1. Pb3Cd2S3Se2 [Imm2], at the lattice parameters of Cd2Hg3S3Se2: HSE06 computed bandgap 1.0 eV
2. RuCuAl6 [Fm-3m]: PBEsol B0 128 GPa
3. ZrPdGeSi [Pmn21]: PBEsol formation energy -0.6 eV per atom
4. Cd4S3Se [Pmm2]: HSE06 mean atomic volume 26 Å^3/atom
5. SrZnSn3 [I4mm]: PBEsol density ρ 6.265 g/cm^3, nearest-neighbor distance averaged over all atoms 2.875 Å, a 5.084 Å, c 10.44 Å, mean Zn-site bond distance (CN = 5) 2.721 Å
6. discandium trisulfide [R-3c], +0.8% (11-20) biaxial strain: r2SCAN a 6.480 Å, c 17.76 Å, density ρ 2.894 g/cm^3, nearest-neighbor distance averaged over all atoms 2.558 Å, minimum first-shell distance around S 2.556 Å, d_max from S to its first coordination shell 2.631 Å; vs lab value: unstrained Sc2S3 (orthorhombic, Fddd): density 2.96 g/cm³ (powder, x-ray diffraction)
7. Al2In2P3Sb [R3m]: PBEsol wavenumber of the lowest-lying optical phonon at the Brillouin zone centre (negative if imaginary) 40.96 cm^-1
8. CdNa2Br4 [Cmmm]: PBEsol+D3(BJ) wavenumber of the lowest-lying optical phonon at the Brillouin zone centre (negative if imaginary) 48.04 cm^-1, average high-frequency dielectric constant 3.413, n_avg (long-wavelength limit, mean over directions) 1.847
9. In2CuAg [Amm2]: HSE06 (remark: doubtful: it includes the strain energy of another functional's geometry) formation energy 0.0 eV per atom
10. NbTa2HfC4 [Pmm2], at the lattice parameters of HfTa2VC4: HSE06 near-Fermi-level density of states (DOS, window half-width ≈ 0.2 eV) 0.261 states/eV per atom
11. Sr4Br3Cl5 [Pm]: PBEsol (remark: without LO-TO splitting) highest-frequency Γ mode without LO–TO splitting 202 cm^-1
12. Cu4TiAgPt4 [Pmmm]: EAM (force field) (remark: doubtful: it relaxed to a cell whose proportions differ from the given one's by over 8%) mean atomic volume 14 Å^3/atom
13. AlInPAs [Pmm2], under uniaxial strain of -0.75% in the [001] direction: r2SCAN+D3(BJ) computed Eg^dir 1.376 eV
14. HgPbCd2STe3 [Pm]: r2SCAN electron band mass 0.11 m₀
15. Pt4Cr [I4/m]: LAK (remark: not the ground state) magnetization M 0.0 μB/atom
16. delta′-dititanium nitride, +2% (001) biaxial strain, out-of-plane dimension fixed: MN15-L near-Fermi-level density of states (DOS, window half-width ≈ 0.2 eV) 0.395 states/eV per atom